Computed values

| Crystal | Space group | Theory | Result |
|---|---|---|---|
| Pa<sub>3</sub>NaO<sub>8</sub> | R-3m, rhombohedral | r²SCAN+rVV10 | net moment 0.00 μB per atom |
| KSc8B12 | Pmma | r²SCAN+rVV10 | largest atomic moment 0.09 μB; magnetisation 0.00 T; size of the spin polarisation at Fermi level 0.00 %; lead of parallel spins over the best other order -10 meV per magnetic atom |